WNiSiP (space group P63mc); PBE; ρ 9.08 g/cc; E_compound − E_competing phases 99 meV per atom; E_coh 5.66 eV atom⁻¹; DOS at the Fermi level 0.45 per eV per atom
monoclinic barium hafnium sulfide (BaHf2S4) (space group P2/m, #10); r²SCAN+rVV10; ρ 6.10 g/cc; E_compound − E_competing phases 102 meV per atom; E_coh 5.93 eV atom⁻¹; DOS at the Fermi level 0.36 per eV per atom
monoclinic Ga2SnGeO2(BO3)2 (space group P2_1/m, #11); r²SCAN+rVV10; ρ 4.86 g/cc; E_compound − E_competing phases 43 meV per atom; E_coh 5.59 eV atom⁻¹
monoclinic potassium aluminum tungsten oxide (KAlWO5) (space group P2_1/m, #11); r²SCAN; ρ 4.96 g/cc; E_coh 5.94 eV atom⁻¹
CsCl-type TlCl; r²SCAN+rVV10; ρ 7.29 g/cc; E_coh 3.05 eV atom⁻¹; vs experiment: density 7 g/cm³ (288 to 298 K), cohesive energy 121.7 kcal/mol
tetragonal NaICl4 (space group I4/mcm, #140); r²SCAN+rVV10; ρ 2.99 g/cc; E_compound − E_competing phases -5 meV per atom; E_coh 2.26 eV atom⁻¹
monoclinic scandium molybdenum oxide (ScMoO4) (space group C2/m, #12); r²SCAN; ρ 4.95 g/cc; E_compound − E_competing phases 50 meV per atom; E_coh 6.31 eV atom⁻¹
BiBr (space group C2/m); r²SCAN+rVV10; ρ 6.94 g/cc; E_compound − E_competing phases 15 meV per atom; E_coh 2.54 eV atom⁻¹
tetragonal MgPo2 (space group P4_2/mnm, #136); rev-vdW-DF2; ρ 7.09 g/cc; DOS at the Fermi level 0.954 per eV per atom
orthorhombic (SCl2)(Br2) (space group Pmmn, #59); r²SCAN+rVV10; ρ 2.97 g/cc; E_compound − E_competing phases 45 meV per atom; E_coh 1.88 eV atom⁻¹
orthorhombic intermetallic Lu2Ir2Al (space group Immm, #71); r²SCAN+rVV10; ρ 13.35 g/cc; E_compound − E_competing phases -4 meV per atom; E_coh 6.65 eV atom⁻¹; DOS at the Fermi level 0.38 per eV per atom
monoclinic lithium zirconium oxide (Li2ZrO3) (space group C2/m, #12); r²SCAN+rVV10; ρ 4.16 g/cc; E_coh 5.92 eV atom⁻¹; vs experiment: Li2ZrO3 (C2/c): density 4.15 g/cm³